Calculations on As2 B3 Sb1 (space group No. 44) (+2.4% biaxial strain in the (010) plane, other dimensions held) with r²SCAN yield a mean NN distance of 2.124 Å, a distance from boron to the closest atom in its first coordination shell of 2.092 Å and a d_max from B to its first coordination shell of 2.295 Å. With HSE06, we obtain for aluminum arsenate (AlAsO4) (space group No. 82) (+3% biaxial strain in the (001) plane, other dimensions held) a mean NN distance of 1.687 Å and a d_max from O to its first coordination shell of 1.748 Å. Calculations on As1 Au2 B1 Ba1 (space group No. 107) (on the lattice of BaIr2BAs) with r²SCAN yield a mean NN distance of 2.506 Å and an Au-site bond length averaged over the 2 nearest neighbours of 2.207 Å. With r²SCAN, we obtain for Na3 O6 Sc1 Y2 (space group No. 12) (on the lattice of Y2ScCu3O6) a mean NN distance of 1.987 Å and a Na-site bond length averaged over the 2 nearest neighbours of 1.926 Å. With r2SCAN+rVV10, we obtain for Nb2 S2 Se4 Ta1 (space group No. 156) (on the lattice of TaPt2S2Se4) a mean NN distance of 2.563 Å and a Nb-site bond length averaged over the 6 nearest neighbours of 2.587 Å. Calculations on Ge2 S2 Se1 Te1 (space group No. 156) (on the lattice of Sn2S2SeTe) with rVV10 yield a mean NN distance of 2.718 Å and a Ge-site bond length averaged over the 6 nearest neighbours of 2.778 Å. With r²SCAN, we obtain for F8 In1 Pt2 (space group No. 12) (+3% biaxial strain in the (010) plane, other dimensions held) a mean NN distance of 1.986 Å, a distance from platinum to the closest atom in its first coordination shell of 1.929 Å and a d_max from Pt to its first coordination shell of 2.051 Å. With HSE06, we obtain for Mg1 Mn5 S1 Se5 (space group No. 8) (on the lattice of Ca5MgSSe5) a mean NN distance of 2.597 Å and a Mn-site bond length averaged over the 6 nearest neighbours of 2.946 Å. Calculations on Ba1 Si4 Sr1 (space group No. 216) (on the lattice of BaSrAl4) with r²SCAN yield a mean NN distance of 2.795 Å and a Si-site bond length averaged over the 6 nearest neighbours of 2.942 Å. Calculations on Cd1 Ge2 O8 Zn3 (space group No. 166) (on the lattice of CdZn3Sn2O8) with r²SCAN yield a mean NN distance of 1.940 Å and a Ge-site bond length averaged over the 4 nearest neighbours of 1.829 Å. Calculations on Au1 Pt2 (space group No. 164) (on the lattice of IrPt2) with r²SCAN yield a mean NN distance of 2.740 Å and an Au-site bond length averaged over the 12 nearest neighbours of 2.774 Å. With r²SCAN, we obtain for Ru2Si3 (space group I4/mmm) (on the lattice of Ru2Al3) a mean NN distance of 2.516 Å and a Si-site bond length averaged over the 14 nearest neighbours of 2.765 Å. With r²SCAN, we obtain for Al2 B1 Ga2 P5 (space group No. 160) (on the lattice of Ga2Al2BAs5) a mean NN distance of 2.323 Å and a mean distance between the P site and its first-shell neighbors of 2.389 Å. With r²SCAN, we obtain for As2 Ba1 Ca1 Cd1 (space group No. 36) (on the lattice of BaCaCdSb2) a mean NN distance of 3.005 Å and a mean distance between the As site and its first-shell neighbors of 3.165 Å. With r²SCAN, we obtain for Ru1 Zn1 Zr2 (space group No. 123) (on the lattice of Ti2RuZn) a mean NN distance of 2.679 Å and a Zr-site bond length averaged over the 14 nearest neighbours of 2.858 Å. With HSE06, we obtain for Ba1 Na2 Sb2 Sr1 (space group No. 115) (on the lattice of Na2BaSrAs2) a mean NN distance of 3.166 Å and a Sb-site bond length averaged over the 8 nearest neighbours of 3.181 Å. With r²SCAN, we obtain for SrGa2Bi (space group P4/mmm) (on the lattice of SrSn2Bi) a mean NN distance of 3.422 Å and a Ga-site bond length averaged over the 12 nearest neighbours of 3.486 Å. Calculations on LaZn5P (space group P4/mmm) (on the lattice of LaPd5P) with r²SCAN yield a mean NN distance of 2.600 Å and a mean distance between the Zn site and its first-shell neighbors of 2.870 Å. With r²SCAN, we obtain for dizirconium carbide (Zr2C) (space group No. 166) (remark: doubtful: two programs disagree under PBEsol) a mean NN distance of 2.300 Å. Calculations on CdHg3Te4 (space group Amm2) (+5.4% shear strain between [001] and [100]) with r²SCAN yield a mean NN distance of 2.834 Å, a distance from cadmium to the closest atom in its first coordination shell of 2.827 Å and a d_max from Cd to its first coordination shell of 2.856 Å. Calculations on Hf1 N2 O1 Ti1 (space group No. 107) (+1.6% biaxial strain in the (110) plane, other dimensions held) with r²SCAN yield a mean NN distance of 1.948 Å, a distance from oxygen to the closest atom in its first coordination shell of 1.800 Å and a d_max from O to its first coordination shell of 1.993 Å. With r²SCAN, we obtain for Bi2 Cd1 Si1 (space group No. 122) (+2% uniaxial strain along [100], other dimensions held) a mean NN distance of 2.768 Å, a distance from cadmium to the closest atom in its first coordination shell of 2.923 Å and a d_max from Cd to its first coordination shell of 2.925 Å. With r²SCAN, we obtain for Au3 Mo1 (space group No. 194) (on the lattice of MoIr3) a mean NN distance of 2.698 Å and an Au-site bond length averaged over the 12 nearest neighbours of 2.732 Å. With r²SCAN, we obtain for Ga1 Lu2 N5 Y2 (space group No. 166) (on the lattice of Lu2In2GaN5) a mean NN distance of 2.292 Å and an Y-site bond length averaged over the 6 nearest neighbours of 2.362 Å.